Relaxed structures from a DFT study of these cases:
- diethylzinc adsorbed on a full inhibitor layer of (dimethylamino)trimethylsilane (bound by SiMe3(NMe2) + H* → SiC3H9* + C2H7N; 2.5 per nm²) on amorphous HfO2 with 6.7 OH per nm²
- the reaction O-H* + ZnEt2 → O-ZnEt* + C2H6 (ZnEt2 = diethylzinc) at a full inhibitor layer of (dimethylamino)trimethylsilane (bound by SiMe3(NMe2) + H* → SiC3H9* + C2H7N; 2.5 per nm²) on amorphous HfO2 with 6.7 OH per nm²
- the reaction O-[C3H9Si]* + ZnEt2 → O-ZnEt* + [C3H9Si]Et (ZnEt2 = diethylzinc) at a full inhibitor layer of (dimethylamino)trimethylsilane (bound by SiMe3(NMe2) + H* → SiC3H9* + C2H7N; 2.5 per nm²) on amorphous HfO2 with 6.7 OH per nm²
- diethylzinc adsorbed on a full inhibitor layer of (dimethylamino)trimethylsilane (bound by SiMe3(NMe2) + H* → SiC3H9* + C2H7N; 2.5 per nm²), less one molecule per cell, on amorphous HfO2 with 6.7 OH per nm²
- the reaction O-H* + ZnEt2 → O-ZnEt* + C2H6 (ZnEt2 = diethylzinc) at a full inhibitor layer of (dimethylamino)trimethylsilane (bound by SiMe3(NMe2) + H* → SiC3H9* + C2H7N; 2.5 per nm²), less one molecule per cell, on amorphous HfO2 with 6.7 OH per nm²
- the reaction O-[C3H9Si]* + ZnEt2 → O-ZnEt* + [C3H9Si]Et (ZnEt2 = diethylzinc) at a full inhibitor layer of (dimethylamino)trimethylsilane (bound by SiMe3(NMe2) + H* → SiC3H9* + C2H7N; 2.5 per nm²), less one molecule per cell, on amorphous HfO2 with 6.7 OH per nm²

They can include metastable forms and reference structures, such as a clean host or a free molecule. Learned potentials proposed many of the starting structures, and made any amorphous part.

A slab (C10H40Hf28O63Si2Zn), relaxed in r2SCAN+rVV10 with the first 49 atoms held:
144
Lattice="11.0452 0 0 -0.3012 10.8186 0 0 0 30" pbc="T T F"
H 3.936 6.808 6
O 4.147 7.473 6.655
H 0.503 1.544 7.021
H 2.618 3.776 7.005
O 1.034 0.885 7.479
O 1.971 3.436 7.627
H 6.892 8.544 7.691
O 1.544 9.102 7.87
O 9.528 8.735 8.066
Hf 3.057 7.979 8.209
H 4.377 10.627 8.22
O 2.018 6.307 8.3
O 4.565 9.685 8.312
O 6.901 8.257 8.61
Hf -0.088 9.996 8.559
O 10.165 4.413 8.75
Hf 2.333 1.742 8.914
O 4.261 1.958 8.916
Hf 1.026 4.792 8.981
H 6.879 6.044 8.958
O 9.872 0.572 9.287
O 6.962 5.309 9.578
O 7.571 2.533 9.751
Hf 8.725 8.243 9.782
O 1.72 0.124 9.932
Hf 5.617 9.168 10.042
O 1.548 3.061 10.13
Hf 8.717 4.309 10.109
O 3.958 7.954 10.117
Hf 5.618 2.347 10.356
O 9.403 6.454 10.389
O 10.53 9.066 10.431
O 5.564 0.263 10.567
Hf 8.797 1.012 10.78
O 7.66 9.826 10.836
O 0.983 5.385 10.872
O 5.046 4.194 10.951
O 6.887 7.56 10.973
O 9.74 2.813 11.216
Hf 6.206 5.764 11.69
O 1.466 8.172 11.661
Hf 0.733 10.249 11.7
Hf -0.152 6.857 11.828
Hf 0.517 3.438 11.92
O 7.726 4.499 11.956
O 4.279 2.079 12.061
O 6.846 1.814 12.203
Hf 3.387 7.977 12.179
O 5.192 9.052 12.168
O 9.961 0.183 12.265
O 0.993 1.491 12.348
O 4.184 6.129 12.351
Hf 5.163 0.303 12.638
O 10.281 5.042 12.589
O 2.785 10.195 12.559
Hf 4.04 3.958 12.828
O 9.401 8.11 12.816
Hf 7.381 8.686 12.752
O 2.068 4.007 13.143
O 6.772 6.874 13.462
O 6.722 10.462 13.479
Hf 7.474 3.151 13.579
O 5.81 4.328 13.618
O 0.441 9.916 13.727
O 0.395 6.869 13.909
Hf 10.784 1.073 13.992
O -0.054 3.162 14.204
O 3.003 8.115 14.243
O 8.857 1.76 14.304
O 4.492 0.026 14.546
Hf 10.258 5.154 14.573
Hf 2.252 10.085 14.75
O 3.865 2.786 14.808
O 8.295 4.728 14.831
Hf 10.162 8.617 14.758
O 7.885 8.731 14.915
O 6.509 1.888 14.974
H 5.704 5.016 14.958
Hf 7.879 0.168 15.146
O 1.556 1.232 15.069
Hf 1.884 3.352 15.112
O 3.211 5.231 15.115
Hf 7.495 6.637 15.358
Hf 1.918 6.803 15.372
O 9.592 10.522 15.384
O 9.517 6.843 15.62
O 0.76 5.031 15.817
Hf 4.833 1.463 15.934
O 5.825 5.474 15.865
O 0.975 8.648 15.851
O 6.524 0.135 16.744
O 3.078 10.812 16.695
Hf 4.184 4.889 16.976
H 10.589 2.52 17.248
O 2.549 3.452 17.165
O 2.844 6.596 17.221
H 6.023 10.188 17.297
H 2.718 0.162 17.373
H 0.524 1.071 17.443
O 5.141 2.961 17.409
O 7.188 7.199 17.353
H 7.933 7.719 17.673
C 0.206 1.988 17.943
H 5.947 3.008 17.931
H 2.915 7.104 18.033
Si 1.623 3.075 18.499
H 8.489 3.452 18.49
H 0.396 5.208 18.534
O 4.898 5.617 18.583
H 5.439 8.6 18.697
H 10.638 1.714 18.806
H 4.375 10.007 18.817
Zn 6.685 5.878 18.889
H 3.162 1.271 19.31
C 0.968 4.635 19.268
C 5.139 9.431 19.346
H 6.006 10.08 19.508
C 8.333 3.644 19.558
H 1.779 5.269 19.632
H 9.124 5.662 19.569
C 2.71 2.177 19.722
H 7.436 3.095 19.864
C 8.204 5.144 19.853
H 3.529 2.826 20.044
H 2.3 8.075 20.047
H 9.176 3.181 20.084
H 0.316 4.412 20.116
H 3.469 6.726 20.1
H 2.14 1.894 20.61
C 3.083 7.595 20.643
H 8.083 5.299 20.93
Si 4.498 8.77 20.981
H 6.391 7.205 21.101
H 2.611 7.238 21.562
H 3.06 10.697 21.604
C 5.898 7.854 21.837
H 6.659 8.585 22.137
C 3.915 10.19 22.055
H 5.003 0.117 22.198
H 4.777 6.224 22.742
C 5.469 7.013 23.042
H 3.605 9.839 23.042
H 6.321 6.533 23.527
H 4.964 7.621 23.797

A slab (C5H26Hf28O63SiZn), relaxed in r2SCAN+rVV10 with the first 49 atoms held:
124
Lattice="11.0452 0 0 -0.3012 10.8186 0 0 0 30" pbc="T T F"
H 3.936 6.808 6
O 4.147 7.473 6.655
H 0.503 1.544 7.021
H 2.618 3.776 7.005
O 1.034 0.885 7.479
O 1.971 3.436 7.627
H 6.892 8.544 7.691
O 1.544 9.102 7.87
O 9.528 8.735 8.066
Hf 3.057 7.979 8.209
H 4.377 10.627 8.22
O 2.018 6.307 8.3
O 4.565 9.685 8.312
O 6.901 8.257 8.61
Hf -0.088 9.996 8.559
O 10.165 4.413 8.75
Hf 2.333 1.742 8.914
O 4.261 1.958 8.916
Hf 1.026 4.792 8.981
H 6.879 6.044 8.958
O 9.872 0.572 9.287
O 6.962 5.309 9.578
O 7.571 2.533 9.751
Hf 8.725 8.243 9.782
O 1.72 0.124 9.932
Hf 5.617 9.168 10.042
O 1.548 3.061 10.13
Hf 8.717 4.309 10.109
O 3.958 7.954 10.117
Hf 5.618 2.347 10.356
O 9.403 6.454 10.389
O 10.53 9.066 10.431
O 5.564 0.263 10.567
Hf 8.797 1.012 10.78
O 7.66 9.826 10.836
O 0.983 5.385 10.872
O 5.046 4.194 10.951
O 6.887 7.56 10.973
O 9.74 2.813 11.216
Hf 6.206 5.764 11.69
O 1.466 8.172 11.661
Hf 0.733 10.249 11.7
Hf -0.152 6.857 11.828
Hf 0.517 3.438 11.92
O 7.726 4.499 11.956
O 4.279 2.079 12.061
O 6.846 1.814 12.203
Hf 3.387 7.977 12.179
O 5.192 9.052 12.168
O 9.967 0.182 12.262
O 4.183 6.127 12.35
O 0.996 1.492 12.352
Hf 5.154 0.298 12.634
O 10.283 5.042 12.591
O 2.787 10.194 12.554
Hf 7.384 8.692 12.749
Hf 4.038 3.958 12.825
O 9.403 8.109 12.809
O 2.068 4.006 13.148
O 6.768 6.88 13.462
O 6.715 10.466 13.476
Hf 7.477 3.15 13.583
O 5.808 4.32 13.613
O 0.444 9.917 13.729
O 0.391 6.874 13.91
Hf 10.79 1.075 13.996
O -0.052 3.164 14.213
O 3.007 8.117 14.24
O 8.861 1.755 14.287
O 4.486 0.036 14.542
Hf 10.252 5.157 14.574
O 3.867 2.783 14.833
O 8.294 4.72 14.827
Hf 10.16 8.614 14.757
Hf 2.249 10.084 14.758
O 7.898 8.745 14.892
O 6.531 1.891 15.013
H 5.707 4.995 14.951
Hf 7.885 0.165 15.138
O 1.558 1.232 15.084
Hf 1.886 3.358 15.123
O 3.217 5.226 15.122
Hf 7.475 6.641 15.354
Hf 1.924 6.802 15.365
O 9.599 10.525 15.388
O 9.499 6.844 15.62
O 0.759 5.044 15.816
Hf 4.839 1.453 15.943
O 5.83 5.45 15.858
O 0.981 8.644 15.854
O 6.511 0.059 16.729
O 3.097 10.787 16.699
Hf 4.201 4.879 16.98
H 5.979 10.031 17.128
O 2.527 3.482 17.18
O 2.88 6.613 17.206
O 7.033 7.37 17.247
H 10.49 2.828 17.252
H 2.753 0.114 17.397
O 5.113 2.943 17.43
H 0.303 1.296 17.454
H 7.689 8.016 17.531
C 0.054 2.24 17.947
H 5.89 3.035 17.988
H 2.88 7.109 18.026
Si 1.567 3.187 18.509
H 0.564 5.442 18.577
O 4.943 5.574 18.588
H 10.467 2.01 18.81
H 7.782 9.569 19.007
Zn 6.109 6.871 19.094
H 2.856 1.205 19.338
C 1.067 4.796 19.3
H 8.916 8.254 19.342
C 2.563 2.184 19.726
H 1.938 5.327 19.692
C 8.133 8.879 19.783
H 3.479 2.719 19.986
H 0.385 4.618 20.137
C 6.99 8.042 20.367
H 8.621 9.5 20.54
H 1.999 2.019 20.647
H 6.243 8.703 20.819
H 7.368 7.429 21.191

A molecule (C5H14Si), relaxed in r2SCAN+rVV10:
20
C5H14Si
Si -0.171 0.321 -0.332
C -0.801 1.415 1.053
H -0.009 2.06 1.44
H -1.612 2.061 0.705
H -1.188 0.827 1.888
C 0.347 1.384 -1.785
H 1.117 2.103 -1.496
H -0.498 1.948 -2.186
H 0.751 0.774 -2.597
C -1.535 -0.847 -0.867
H -2.429 -0.295 -1.168
H -1.826 -1.523 -0.06
H -1.224 -1.46 -1.716
C 1.046 -1.542 1.493
C 1.313 -0.665 0.267
H 0.719 -0.945 2.347
H 0.264 -2.278 1.293
H 1.937 -2.092 1.803
H 1.672 -1.284 -0.564
H 2.126 0.038 0.482
